First-principles data

- a-Si3N4 surface bearing 4.3 NH2 groups and 4.3 NH groups per nm², reaction N-H* + AlH3(NMe3) → N-AlH2(NMe3)* + H2 (AlH3(NMe3) = trihydrido(trimethylamine)aluminium), supercell area of 1.16 nm²: r²SCAN+rVV10 (remark: one patch of a glass that a learned potential made; the slab has a lower form) Bader charge of the reacting N atom at the transition state -1.77 e, Bader charge of the reacting Al atom at the transition state 2.45 e